{"formula": "a free-standing (001) film of 3 cation layers cut from polar orthorhombic (Pca21) Hf0.5Zr0.5O2", "case": "polar axis c, Hf and Zr in alternate planes, 1×2 cell, with 1 × (O²⁻ added on the positive face and O²⁻ taken off on the negative face) per 53 Å² cell", "xc": "r2SCAN+rVV10", "remark": "not checked against measurements; it may have no barrier to the lower form; only metastable", "surface stress along the cell's 5.04 Å edge (positive if tensile) [N/m]": -0.27, "surface stress perpendicular to the cell's 5.04 Å edge (positive if tensile) [N/m]": 0.95, "magnitude of the shear surface stress along the cell's 5.04 Å edge [N/m]": 0.54}